Calculated properties

Task: estimate the r2SCAN+rVV10 result for hexagonal Pd2Si(0001)/hexagonal NbSe2(0001).
Answer: work of interfacial separation 1.27 J/m^2, shortest distance across the interface 2.50 Å and work function of Pd2Si minus that of NbSe2 -1.14 eV

Task: estimate the r2SCAN+rVV10 result for aragonite-type LaBO3(101)/cubic KCl(100).
Answer: work of interfacial separation 0.495 J/m^2, shortest distance across the interface 2.58 Å and potential step due to the interface dipole 0.486 eV